Computed values

We ran HSE06 on a tin dopant on a magnesium site (Sn$_{Mg}$) (4-fold site) in Mg$_2$SiO$_4$ (space group Cmc2$_1$) (substituted fraction x = 1/20) and found that its substitution energy E$_{sub}$ is 6.5 eV.

When LiTaO$_2$ (space group P6$_3$/mmc) is calculated with r2SCAN, the ΔE$_f$ is -2.6 eV atom⁻¹.

We ran AM05 on a neutral cobalt monovacancy (V$_{Co}$) in ScCoCuSn (space group F-43m) (supercell of 32 atoms) and found that its electronic density of states near the Fermi level (within about 0.4 eV) is 0.701 states/eV per atom.

We ran HISS on the (010) surface plane of MgBe$_2$Te$_3$ (space group Cc) (6.3 Å slab) and found that its computed E$_g$ is 2.7 eV.

We ran DD-r²SCANH on a neutral O vacancy (next to 3 Sc and 1 Y) in Y4Sc2O9 (space group C2/m) (30-atom cell) and found that its computed widest band gap in the vicinity of the Fermi level is 3.234 eV and its computed E$_{LUMO}$ − E$_{HOMO}$ is 2.953 eV.

We ran r2SCAN on SrMg$_2$Zn$_2$ (space group I4/mmm) and found that its ΔE$_f$ is -0.2 eV atom⁻¹.

When an aluminum dopant on a germanium site (Al$_{Ge}$) (site 1 of 2) in Ni$_2$Ge (space group P-62m) (substituted fraction x = 1/9) is calculated with SCAN+rVV10 (remark: doubtful: it includes the strain energy of another functional's geometry), the substitution energy E$_{sub}$ is -0.2 eV.

We ran PBEsol on the (001) surface of TiNi4P2 (space group P42/mnm) (3.5 Å film) and found that its electronic density of states near the Fermi level (within about 0.2 eV) is 1.034 states/eV per atom.

We ran HSE06 on Sb substituting for Mg in MgVO3 (space group Cmcm) (12.5% Sb) (remark: doubtful) and found that its computed widest band gap in the vicinity of the Fermi level is 1.399 eV.

When a molybdenum dopant on a titanium site (Mo$_{Ti}$) in ilmenite NiTiO$_3$ (space group R-3) (25% Mo-doped) is calculated with PBEsol (remark: not the ground state), the net magnetic moment of the simulation cell (spin only) is 6 μB and the largest on-site spin moment is 1.435 μB.

When a zinc dopant on a copper site (Zn$_{Cu}$) in Pt$_3$Cu$_2$Al$_{10}$ (space group I4/mmm) (substituted fraction x = 1/4) is calculated with N12, the electronic density of states near the Fermi level (within about 0.4 eV) is 0.350 states/eV per atom.

We ran HSEsol on a (11-20)-oriented slab of CaCu$_2$Al (approximately 10 Å thick) and found that its computed E$_g$ is 0.0 eV.

When an indium dopant on a magnesium site (In$_{Mg}$) in Mg$_3$RhPd$_2$Ga$_3$ (space group P-62m) (substituted fraction x = 1/9) is calculated with r²SCAN+SOC, the electronic density of states near the Fermi level (within about 0.4 eV) is 0.379 states/eV per atom.

We ran r2SCAN on a lanthanum dopant on a calcium site (La$_{Ca}$) in CaC$_6$ (space group R-3m) (substituted fraction x = 1/8) and found that its lattice parameter a is 4.327 Å, its unit-cell edge length c is 13.57 Å, its average distance from the dopant site to its 12 nearest neighbors is 2.742 Å and its change in average atomic volume is 1.284 %.

We ran r²SCAN+SOC on the (100) surface plane of BaIrPdIn$_2$ (space group P4/nmm) (7.0 Å slab) and found that its vacuum work function is 3.6 eV.

When a nitrogen dopant on an oxygen site (N$_{O}$) (next to 1 Ru) in Ba$_3$Ru$_2$BiO$_9$ (space group P-3m1) (substituted fraction x = 1/18) is calculated with PBEsol, the electronic density of states near the Fermi level (within about 0.4 eV) is 0.554 states/eV per atom.